Calculated properties

* Σ67 (337)[1-10] symmetric tilt grain boundary in fluorite CoSi2: RPBE (remark: not checked against measurements; may include another fault beside the boundary; a lower structure may exist; may depend on the cell's size) γGB 0.849 J m⁻²
* Σ35 (513)[11-2] symmetric tilt grain boundary in fcc Al: RPBE (remark: the same calculation in r2SCAN missed its lab check) γGB 0.429 J m⁻²
* Σ19 (32-50) twin boundary in WC-type MoP: r2SCAN (remark: not checked against measurements) γGB 1.256 J m⁻², excess volume per unit area 0.05 Å
* the Σ7 (321)[-111] symmetric tilt grain boundary in diamond-cubic Si: r2SCAN (remark: not checked against measurements) γGB 0.728 J m⁻², excess volume per unit area 0.06 Å
* the (33-61) twin boundary in WC-type WC: RPBE (remark: not checked against measurements) γGB 3.968 J m⁻²
* asymmetric 46.4° grain boundary (12 -11 5)/(16 -3 -5) (Σ29) in fcc Cu: RPBE (remark: not checked against measurements) γGB 0.74 J m⁻²
* Σ5 (210)[001] symmetric tilt grain boundary in CsCl-type RuAl: RPBE (remark: not checked against measurements) γGB 1.104 J m⁻²
* Σ57(445)[1-10] STGB in bcc W: RPBE (remark: the same calculation in r2SCAN missed its lab check) γGB 2.395 J m⁻²
* asymmetric (9 -1 2)/(0 1 -5) grain boundary with a misorientation of 91° in C11b MoSi2: RPBE (remark: not checked against measurements) γGB 2.01 J m⁻²
* the Σ5 (790)/(11 -3 0)[001] asymmetric tilt grain boundary in bcc Ta: RPBE (remark: the same calculation in r2SCAN missed its lab check) γGB 1.455 J m⁻²
* Σ59 (553)[1-10] symmetric tilt grain boundary in fcc Ir: r2SCAN (remark: this method missed its lab check) γGB 1.549 J m⁻², excess volume per unit area 0.30 Å
* asymmetric 48.2° grain boundary (5 -7 1)/(-1 -1 1) (Σ15) in bcc Mo: r2SCAN (remark: not checked against measurements) γGB 2.16 J m⁻²
* Σ67 (337)[1-10] symmetric tilt grain boundary in fcc Ag: r2SCAN (remark: this method missed its lab check; a lower structure may exist; may depend on the cell's size) γGB 0.375 J m⁻², excess volume per unit area 0.19 Å
* asymmetric 48.2° grain boundary (5 -7 1)/(-1 -1 1) (Σ15) in fluorite PtAl2: PBEsol (remark: not checked against measurements) γGB 0.74 J m⁻²
* Nb grain boundary (bcc, Σ17, symmetric tilt, plane (530), axis [001]): RPBE (remark: the same calculation in r2SCAN missed its lab check; may depend on the cell's size) γGB 1.053 J m⁻²
* (210) twin boundary in m-HfO2: PBEsol (remark: not checked against measurements; a lower structure may exist) γGB 1.514 J m⁻²
* Σ13(320)[001] symmetric tilt GB in fcc Rh: PBEsol (remark: the same calculation in r2SCAN missed its lab check) γGB 1.682 J m⁻²
* Σ7 (21-30)[0001] symmetric tilt grain boundary in hcp Ti: r2SCAN (remark: this method missed its lab check; a lower structure may exist; may depend on the cell's size) γGB 0.486 J m⁻², excess volume per unit area -0.04 Å
* asymmetric 41.0° grain boundary (1 -11 7)/(3 -3 1) (Σ57) in L12 Al3Sc: r2SCAN (remark: not checked against measurements) γGB 1.19 J m⁻²
* the asymmetric 35.4° grain boundary (1 -4 1)/(-11 -4 5) (Σ27) in fluorite AuAl2: RPBE (remark: not checked against measurements) γGB 0.86 J m⁻²
* (30-35)[1-210] STGB in hcp Ru: r2SCAN (remark: this method missed its lab check) γGB 1.743 J m⁻², excess volume per unit area 0.18 Å
* asymmetric (-1 1 -10)/(1 0 1) grain boundary with a misorientation of 56° in C11b WSi2: RPBE (remark: not checked against measurements; a lower structure may exist) γGB 2.18 J m⁻²
* Σ39 (752)[-111] symmetric tilt grain boundary in CsCl-type IrAl: r2SCAN (remark: not checked against measurements) γGB 1.467 J m⁻², excess volume per unit area 0.42 Å
* the asymmetric 48.2° grain boundary (5 -7 1)/(-1 -1 1) (Σ15) in L12 Al3Li: r2SCAN (remark: not checked against measurements) γGB 0.55 J m⁻²
* the asymmetric 50.1° grain boundary (2 -3 0)/(-2 8 -7) (Σ39) in fluorite NiSi2: r2SCAN (remark: not checked against measurements; a lower structure may exist; may depend on the cell's size) γGB 1.06 J m⁻²
* Σ43 (335)[1-10] symmetric tilt grain boundary in diamond-cubic C: r2SCAN (remark: not checked against measurements) γGB 2.191 J m⁻², excess volume per unit area 0.24 Å
* (30-32) twin boundary in WC-type TaN: RPBE (remark: not checked against measurements; a lower structure may exist) γGB 2.081 J m⁻²
* Σ3 [1-10] asymmetric tilt CSL boundary joining the (110) and (114) planes in diamond-cubic germanium: HSE06 (remark: not checked against measurements; may depend on the cell's size) γGB 0.410 J m⁻²
* Σ3 (112)[1-10] symmetric tilt grain boundary in CsCl-type RhAl: RPBE (remark: not checked against measurements) γGB 0.536 J m⁻²
* asymmetric (-1 -1 0)/(-1 0 1) interface between FeB-type TiSi grains misoriented by 95°: PBEsol (remark: not checked against measurements; may depend on the cell's size) γGB 1.56 J m⁻²
* asymmetric (-3 1 7)/(0 0 -1) interface between MnP-type NiSi grains misoriented by 59°: r2SCAN (remark: not checked against measurements; a lower structure may exist) γGB 1.2 J m⁻²
* β-Sn (111)[1-10] symmetric tilt grain boundary: RPBE (remark: the same calculation in r2SCAN missed its lab check) γGB 0.153 J m⁻²